isolated slab with 5 metal-atom layers built from bulk P42/nmc Hf₀.₅Zr₀.₅O₂ in the (101) orientation, indexed on a 3.6 × 3.6 × 5.2 Å cell, Hf and Zr in alternate planes, with 1 × (3 O replaced by 2 N) on each face per 45 Å² cell by r²SCAN+rVV10 (remark: not checked against measurements; it may have no barrier to the lower form; only metastable) => mean cation–O bond length for 3-coordinate O on the higher-vacuum-level side 2.20 Å, mean QTAIM charge of O coordinated by 3 cations at the surface with the higher vacuum level -1.36 e, mean cation–O bond length for 4-coordinate O on the higher-vacuum-level side 2.17 Å, mean QTAIM charge of O coordinated by 4 cations at the surface with the higher vacuum level -1.34 e